Simulation summary

## nitrogen at the asymmetric (10 -6 -4 1)/(8 -6 -2 -9) grain boundary with 70° misorientation in hexagonal close-packed ruthenium, lowest arrangement found, 1.99 solute atoms per nm²
r2SCAN meta-GGA results
remark: not checked against measurements; a lower structure may exist
segregation energy from its most stable site in bulk Ru (negative if bound) (mean per solute atom): -2.11 eV